Computed values

At the r2SCAN+rVV10 level, the reaction PH3(g) + CH3* → PH2* + CH4(g) (exchange with a surface group; the molecule's H atom bonds to the surface group's C atom, and the rest of the molecule stays on the surface) at a surface Ga atom at the trench's edge on otherwise clean GaAs(001)-β2(2×4) (a neighbouring As bears H, 2.55 nm² cell) shows a d(H–C) at the TS (bond formed) of 1.37 Å, a TS bond length of the P–H bond that is cleaved of 1.84 Å, a TS bond length of the Ga–C bond that is cleaved of 2.20 Å and a lower bound on the imaginary frequency of the transition state of 1195 1/cm.